DFT results

Within r²SCAN, a neutral missing Zn atom in tetragonal Zn4WN4Te (space group I-4, No. 82) (Zn-rich) is found to have a formation enthalpy of 2.44 eV.
A neutral missing Se atom in monoclinic Sr9Y2Bi2Se9 (space group C2/m, No. 12) (Se-rich) was studied in r²SCAN, where its formation enthalpy equals 5.02 eV.